First-principles data

* 1T-SnSe2 in P-3m1: PBE+D3(BJ) (remark: doubtful) mean clamped-ion dielectric constant 13.20 [experiment: electronic permittivity = 10.7 (in the basal plane, infrared reflectivity)]
* PdNi5Sn2 in Pmm2: PET-OMat-S (machine-learned potential) bulk modulus 160 GPa